Q: What does r²SCAN+U give for the (111) face of double perovskite Ba₂NiMoO₆ (terminated by a half-occupied layer of Ni over BaO₃)?
A: The filled surface states above valence top is 0.32 eV, the empty surface states below conduction bottom is 0.27 eV and the tensile surface stress averaged over directions is -0.8 N/m.

Q: What does r2SCAN meta-GGA give for the (010) surface of Ge(TeO3)2 (P21/c) (ending in O over O, TeO and Ge)?
A: The filled surface states above valence top is 0.51 eV and the tensile surface stress averaged over directions is 0.1 N/m.

Q: What does r2SCAN meta-GGA give for the (011) surface of Ag2MgF8 (P21/c) (ending in F over F (out of AgF), Ag (out of AgF), F and F)?
A: The filled surface states above valence top is 0.94 eV and the tensile surface stress averaged over directions is 0.1 N/m.

Task: estimate the r2SCAN meta-GGA result for the (112) face of BaPdF₄ (I4/mcm, #140) (terminated by F over 2 F).
Answer: filled surface states above valence top 0.52 eV and tensile surface stress averaged over directions 0.0 N/m

Q: What does r²SCAN+U give for the (100) surface of NiFeO(PO4) (Pnma) (ending in O over FeO2P)?
A: The filled surface states above valence top is 0.71 eV, the empty surface states below conduction bottom is 0.49 eV and the tensile surface stress averaged over directions is 0.4 N/m.

Task: estimate the r2SCAN meta-GGA result for the (100) face of CaAlSiO₄F (C2/c, #15) (terminated by O over O and CaAlSiF).
Answer: filled surface states above valence top 0.56 eV, empty surface states below conduction bottom 0.48 eV and tensile surface stress averaged over directions 2.3 N/m

Q: What does r²SCAN+U give for the (021) surface of MnSc2TeO8 (Cmmm) (ending in half a plane of O over half a plane of TeO2, half a plane of O and Sc)?
A: The filled surface states above valence top is 0.10 eV and the tensile surface stress averaged over directions is 0.7 N/m.

Task: estimate the r2SCAN meta-GGA result for the (100) face of copper indium disulfide (Pna2₁, #33) (terminated by CuInS over S).
Answer: filled surface states above valence top 0.14 eV and tensile surface stress averaged over directions -0.1 N/m

Q: What does r2SCAN meta-GGA give for the (20-1) surface of La4CuO7 (C2/m) (ending in O over La)?
A: The filled surface states above valence top is 0.14 eV and the tensile surface stress averaged over directions is 2.6 N/m.

Q: What does r²SCAN+U give for the (110) surface of α-FeSO4 (Cmcm) (ending in O over S and 2 O)?
A: The filled surface states above valence top is 0.13 eV and the tensile surface stress averaged over directions is 0.4 N/m.

Task: estimate the r²SCAN+rVV10 result for the (112) face of KPdPS₄ (P4₂/mnm, #136) (terminated by S over a half-occupied layer of P and 2 S).
Answer: filled surface states above valence top 0.94 eV, empty surface states below conduction bottom 0.44 eV and tensile surface stress averaged over directions 0.1 N/m

Task: estimate the r2SCAN meta-GGA result for the (100) face of alpha-calcium zinc phosphate (terminated by 3 O over ZnO).
Answer: filled surface states above valence top 0.69 eV and tensile surface stress averaged over directions 0.1 N/m